Simulation summary

At the rVV10 level, HfNi2Zn intermetallic in P4/mmm, no. 123 shows a bulk modulus B of 139 GPa.

According to r2SCAN, NbCr3Al2C2 in P3m1 has a bulk modulus B of 194 GPa.

According to SevenNet-0 (machine-learned potential), Cr3In in Pm-3n (remark: doubtful: the cell is unstable against strain in DFT) has a bulk modulus B of 183 GPa.

At the PET-OMat-S (machine-learned potential) level, Mn4CuAgGa2 intermetallic in Pm, no. 6 shows a bulk modulus B of 139 GPa.